Computed values

According to PBEsol+DMFT, orthorhombic Ni5In in No. 65 has a max. long-lived d moment (PM state) of 0.233 μB, a largest instantaneous d-electron local moment of 1.022 μB and a quasiparticle mass renormalization of 2.031.
According to DFT (LDA), tetragonal HfTaZnGa in No. 119 has an average volume per atom of 16.0 Å^3/atom.
At the SevenNet-l3i5 (machine-learned potential) level, BaMg4Ge2Si in P4/mmm shows a compression modulus of 46 GPa.
At the BEEF-vdW level, Ba2Ag3Ga in Pmm2 shows an average volume per atom of 30.9 Å^3/atom.
At the DFT-HSE06 level, Au2PtIn in I4/mmm (remark: doubtful: it includes the strain energy of another functional's geometry) shows a formation energy of -0.26 eV atom⁻¹.
At the MACE-MPA-0+D3(BJ) (machine-learned potential) level, Ga4Te3Se in P3m1 shows a compression modulus of 32 GPa.
According to DFT-HSE06, monoclinic Ba2Ga3Al in No. 8 has a calculated band-gap energy of 0.00 eV.
According to DFT-PBEsol, Nb2Au in I4/mcm has a (ρλ)_ab of 14.81 10⁻¹⁶ Ω m², a (ρλ)_c of 11.89 10⁻¹⁶ Ω m², a Poisson's ratio (Voigt–Reuss–Hill average) of 0.326, a speed of sound (longitudinal, polycrystalline) of 5.078 km/s, a v_t (polycrystal) of 2.582 km/s and a Debye temperature (elastic) of 329.1 K.
At the DFT-PBEsol level, rhombohedral SrPdNiZn in No. 160 (remark: doubtful) shows an intrinsic resistivity at 300 K of 15.9 μΩ·cm.
According to PET-OMat-S (machine-learned potential), V6PtGa in Pm-3 has a speed of sound (longitudinal, polycrystalline) of 5.755 km/s, a v_t (polycrystal) of 2.973 km/s and a Debye temperature (elastic) of 413.1 K.
At the MS0 level, trigonal strontium hexafluoroplumbate(IV) in No. 149 (at the lattice parameters of SrSnF6) shows a calculated band-gap energy of 4.23 eV.
At the PET-MAD-S 1.6 (machine-learned potential) level, Cs2KLa3Te5Se in P1 shows a formation energy of -1.85 eV atom⁻¹.
According to PBEsol0, Na2InI3 in Immm has a calculated direct band gap of 3.581 eV.
According to DFT-PBEsol, ZrNbW2Ge2 in P4mm has an average volume per atom of 16.8 Å^3/atom.
According to DFT-r2SCAN, MAX-phase Ta2GaC (-1.2% uniaxial strain parallel to [1-100]) (remark: without LO-TO splitting) has a top zone-centre optical mode of 680 cm⁻¹.
According to TM, trigonal Cd2Al2Se5 in No. 164 (at the lattice parameters of Mg2Al2Se5) has a calculated direct band gap of 0.980 eV.
According to PET-OMAD-S (machine-learned potential), monoclinic NaTlCdSe2 in No. 12 has a compression modulus of 26 GPa.
At the r2SCAN+D3(BJ) level, monoclinic Sb3ScSe2S2Te2 in No. 8 shows a lowest zone-centre optic mode frequency (negative when imaginary) of 39.71 cm⁻¹.
According to DFT-HSE06, Cd2InGa3O8 in R-3m (on the lattice of Zn2InGa3O8) has a calculated band-gap energy of 3.58 eV.
At the DFT-r2SCAN level, hexagonal W2GaC in No. 194 (at 1.5 GPa) shows an average volume per atom of 13.2 Å^3/atom.
At the r2SCAN+D3(BJ)-ATM level, rhombohedral Ba2BiNbO6 in No. 148 (under biaxial strain of +1% in the (0001) plane) shows a lowest zone-centre optic mode frequency (negative when imaginary) of -26.70 cm⁻¹, an average high-frequency dielectric constant of 5.486, a n_avg (long-wavelength limit, mean over directions) of 2.342 and a signed birefringence (n_ε − n_ω) of -0.027.
According to TASK, BaGa2As2O7 in R32 has a m_e* of 1.73 m_0.
At the DFT-PBEsol level, triclinic Ba2IrBiO6 in No. 2 shows an average volume per atom of 15.0 Å^3/atom.
At the r2SCAN+D3(BJ) level, AuSeO3 in P-1 (remark: doubtful) shows a directional harmonic mean hole mass ⟨1/m_h*⟩⁻¹ of 1.100 m_0.